Calculations on GdLa2O3 (10-11) (P-3m1) with r²SCAN+rVV10 yield a work function of 2.6 eV. With DFT-r2SCAN, we obtain for filled beta-Mn-type Ni2Mo3N (100) (spin polarisation off) a surface energy of 2.9 J/m2. Calculations on Sr6N3Cl2F (P-3m1) with G0W0 with spin-orbit coupling yield a calculated band gap of 3.2 eV. Calculations on alpha-Cu3V2O8 (P-1) with DFT-r2SCAN yield a formation energy of -1.7 eV/atom.